Calculations on Al5GaAg (space group P4/mmm) with PBEsol yield a bulk modulus B of 78 GPa. Calculations on TaHfN2 (space group P-3m1) with LDA+SOC yield a D(E) averaged from about 0.2 eV below to about 0.2 eV above E_F of 0.423 states/eV per atom and an average electron speed at the Fermi level of 4.736 10⁵ m/s.